DFT results

CuFeCoSn2 (Pmma)
functional: HSE06
magnetic moment per atom: 0.9 μB/atom

Fe4NiAl3 (Cmmm)
functional: HISS
magnetic moment per atom: 1.3 μB/atom

MnPd2O6 (P-31m)
functional: LDA+U
magnetic moment per atom: 0.3 μB/atom

FeCoPd2 (I4/mmm), (100) surface, 7.5 Å film
functional: r2SCAN
magnetic moment per atom: 1.5 μB/atom

CrAl12, slab cut parallel to the (001) plane, about 8 Å thick, with Ga for the outermost Al
functional: HSEsol
remark: doubtful
magnetic moment per atom: 0.2 μB/atom

ordered PuSb0.5P0.5 (P4/mmm)
functional: HSE06
magnetic moment per atom: 2.5 μB/atom

EuVO4, slab cut parallel to the (001) plane, about 11 Å thick
functional: PBEsol
magnetic moment per atom: 1.0 μB/atom

Ti2VIr (Fm-3m)
functional: PBEsol
magnetic moment per atom: 0.3 μB/atom

MnPd4Al5 (P4/mmm)
functional: HSE06
magnetic moment per atom: 0.3 μB/atom

FeCoPt2 (I4/mmm), (100)-oriented surface, 3.8 Å film
functional: BEEF-vdW
magnetic moment per atom: 1.5 μB/atom

Ir4Ni4Pd (I4/mmm)
functional: HSEsol
magnetic moment per atom: 0.7 μB/atom

double perovskite Ba2HoNbO6, (110)-oriented surface, 5.9 Å film
functional: r2SCAN
magnetic moment per atom: 0.4 μB/atom

CrGe, slab cut parallel to the (10-10) plane, about 12 Å thick, with Sn for the outermost Ge
functional: r2SCAN
remark: doubtful
magnetic moment per atom: 0.5 μB/atom

Cs2IrOCl5 (Cmcm)
functional: r2SCAN
magnetic moment per atom: 0.2 μB/atom

PuBr3 (Cmcm)
functional: optPBE-vdW
magnetic moment per atom: 1.2 μB/atom

ZrCrAlC (P-6m2), (11-20) surface, 7.7 Å film
functional: BEEF-vdW
remark: doubtful
magnetic moment per atom: 0.2 μB/atom

ErOs2Si2 (I4/mmm)
functional: r2SCAN
magnetic moment per atom: 0.6 μB/atom

VTeSe4 (C2/m), two-dimensional crystal, 2 layers
functional: r2SCAN+D3(BJ)
magnetic moment per atom: 0.2 μB/atom

UPdSn (P63/mmc), (10-10)-oriented surface, 17.0 Å film
functional: r2SCAN
magnetic moment per atom: 1.0 μB/atom

BaCuCrTe3 (P21/m), (010)-oriented surface, 6.3 Å film
functional: PBEsol
magnetic moment per atom: 0.5 μB/atom

NbVCo2 (P4/mmm)
functional: r2SCAN
magnetic moment per atom: 0.4 μB/atom

DyAlO3 perovskite, (001)-oriented surface, 10.3 Å film
functional: PBEsol
remark: doubtful
magnetic moment per atom: 0.5 μB/atom

ZrCoC (P-62m), (10-10) surface, 15.4 Å film
functional: HSE06
remark: doubtful: the cells may be in different spin or electronic states, so their differences needn't come from the stated change
magnetic moment per atom: 0.4 μB/atom

Fe3Ga2 (R-3m), (10-11)-oriented surface, 13.5 Å film
functional: HSE06
magnetic moment per atom: 1.6 μB/atom

NpSeO5 (P21/m), two-dimensional crystal, 2 layers
functional: r2SCAN+D3(BJ)
magnetic moment per atom: 0.1 μB/atom

lacunar spinel V4GeSe8 (F-43m), (001)-oriented surface, 10.0 Å film
functional: r2SCAN
remark: doubtful: the result may owe much to the strain of another method's geometry
magnetic moment per atom: 0.4 μB/atom

LiTl2TiCl6 (P-3m1), (10-10)-oriented surface, 17.8 Å film
functional: PBEsol
magnetic moment per atom: 0.1 μB/atom

RuCo2Ni (R3m), (11-20) surface, 6.3 Å film
functional: HSE06
remark: doubtful: the run may have ended in a false, metastable or unconverged electronic or spin state
magnetic moment per atom: 1.5 μB/atom

Fe3As (P63/mmc), (10-10)-oriented surface, 8.7 Å film
functional: mBEEF
magnetic moment per atom: 1.9 μB/atom

RbUAuSe3 (Cmcm), (110)-oriented surface, 11.9 Å film
functional: r2SCAN
magnetic moment per atom: 0.3 μB/atom

V2HfMoO8 (Cmm2), (100)-oriented surface, 9.8 Å film
functional: PBEsol
magnetic moment per atom: 0.2 μB/atom

Rh4CoGa5 (P4/mmm), (110)-oriented surface, 4.2 Å film
functional: PBEsol
magnetic moment per atom: 0.1 μB/atom